Calculated properties

We ran DFT (r2SCAN) on Ca2PdCu (space group Fm-3m) and found that its dNN(Ca–Cu) is 3.05 Å and its dNN(Ca–Pd) is 3.05 Å. We ran DFT (r2SCAN) on cobalt nickel zinc germanide (CoNiZnGe) (space group F-43m, #216) and found that its N(EF) is 0.26 per eV per atom. We ran DFT (r2SCAN) on the Ba-Pd-Sn compound Ba2Pd3Sn5 (space group Ibam, #72) and found that its dNN(Pd–Sn) is 2.72 Å and its dNN(Ba–Sn) is 3.41 Å. When YCuSeS (space group P3m1, #156) is calculated with DFT (r2SCAN), the K0 is 74 GPa. We ran r²SCAN+rVV10 on francium lithium manganese selenide (FrLiMnSe2) (space group I-4m2, #119) and found that its Mn-projected spin moment magnitude from a calculation with spin-orbit coupling is 4.21 μ_B. We ran DFT (r2SCAN) on LiMgPdF6 (space group P42nm) and found that its dNN(Mg–F) is 1.94 Å, its dNN(Pd–F) is 1.94 Å and its dNN(Li–F) is 1.95 Å. When Mg3Ni2PtIn3 (space group P-62m) is calculated with DFT (r2SCAN), the computed fundamental gap including spin–orbit effects is 0.00 eV. We ran r²SCAN+rVV10 on C18H28Br2 (space group P-1) and found that its K0 is 13 GPa. We ran DFT (r2SCAN) on Y2MgZn3 (space group P-3m1) and found that its plasma frequency ωp is 3.16 eV, its square root of the mean-square Fermi velocity is 3.82 ×10⁵ m/s, its ρλ is 20.4 ×10⁻¹⁶ Ω m², its ωp,min is 2.97 eV, its ωp,max is 3.52 eV and its ρ × λ (best axis) is 17.1 ×10⁻¹⁶ Ω m². When CaFeOSe (space group Pnma) is calculated with DFT (r2SCAN), the Pugh ratio (K/G) is 2.10, the vl is 5.00 km s⁻¹, the S-wave velocity VS is 2.70 km s⁻¹, the average elastic wave velocity vm is 3.01 km s⁻¹, the TD is 337 K and the κph,min is 0.82 W/mK. We ran r²SCAN shifted to the HSE06 gap on lithium cerium oxide (Li8CeO6) (space group R-3, #148) and found that its long-wavelength index of refraction is 1.78, its optical permittivity ε_opt is 3.16, its optical constant n at 589 nm is 1.81, its double refraction at long wavelengths is 0.044, its optical birefringence at 589 nm is 0.048 and its Vd is 35. We ran hybrid DFT (HSE06) on sodium cadmium uranium oxide (Na3Cd2UO6) (space group C2/m, #12) and found that its computed energy band gap is 2.96 eV. When the Ni-Pd-Zn-In compound NiPdZnIn (space group F-43m, #216) is calculated with DFT (r2SCAN), the In 5s orbital occupancy per atom is 1.2, the centroid of the occupied In 5s PDOS (EF = 0) is -6.70 eV, the In 5p orbital occupancy per atom is 2.7 and the centroid of the occupied In 5p PDOS (EF = 0) is -3.75 eV. We ran DFT (r2SCAN) on ordered Ba1.5Ca0.5PbO3 (space group P-3m1, #164) and found that its splitting of the top two valence bands is 0.17 eV. When barium calcium zinc fluoride (Ba2CaZn3F12) (space group R-3m, #166) is calculated with r²SCAN shifted to the HSE06 gap, the long-wavelength index of refraction is 1.51, the optical permittivity ε_opt is 2.27, the optical constant n at 589 nm is 1.52, the double refraction at long wavelengths is 0.009, the optical birefringence at 589 nm is 0.009 and the Vd is 90. We ran DFT (r2SCAN) on Y2IrSi (space group P21/m) (remark: metallic, and in good metals electrons carry most of the heat) and found that its Pugh ratio (K/G) is 3.23, its vl is 4.28 km s⁻¹, its S-wave velocity VS is 2.00 km s⁻¹, its average elastic wave velocity vm is 2.26 km s⁻¹, its TD is 239 K and its κph,min is 0.58 W/mK. When platinum gallium boride (Pt6Ga2B) (space group Fm-3m, #225) is calculated with DFT (r2SCAN), the 450 nm reflectance is 52 %, the 550 nm reflectance is 64 %, the 633 nm reflectance is 65 % and the 650 nm reflectance is 64 %. When calcium indium fluoride (CaInF3) (space group R3m, #160) is calculated with DFT (r2SCAN), the average Bader charge of Ca is 1.68 e, the average Bader charge of In is 0.87 e and the average Bader charge of F is -0.85 e. We ran r²SCAN+rVV10 on BaHgSbF (space group P4/nmm, #129) and found that its enthalpy of formation is -1.92 eV per atom. We ran r²SCAN+U on Na3CrF6 (space group P21/c) and found that its stiffness coefficient c44 is 29.0 GPa, its stiffness coefficient c55 is 22.3 GPa, its stiffness coefficient c66 is 33.0 GPa, its stiffness coefficient c15 is -1.5 GPa, its stiffness coefficient c25 is -4.2 GPa and its stiffness coefficient c35 is 8.1 GPa. When KFeAsF6 (space group C2, #5) is calculated with r²SCAN+U, the asymptotic Curie temperature is -0.43 K. When manganese nickel antimonide (MnNiSb2) (space group P-3m1, #164) is calculated with DFT (r2SCAN), the maximum spin moment within an atomic sphere is 3.85 μ_B. We ran DFT (r2SCAN) on calcium aluminum germanide (CaAlGe) (space group Pnma, #62) and found that its ratio of absorption cross-section to particle volume for a small sphere suspended in water at wavelengths of 400 to 700 nm is 11 μm²/μm³ and its ratio of absorption cross-section to particle volume for a small sphere suspended in water at wavelengths of 700 to 1350 nm is 6.4 μm²/μm³. We ran r²SCAN + spin-orbit coupling on Cu4HfTe4 (space group I-42m) and found that its r2SCAN-calculated gap including spin-orbit effects is 1.30 eV.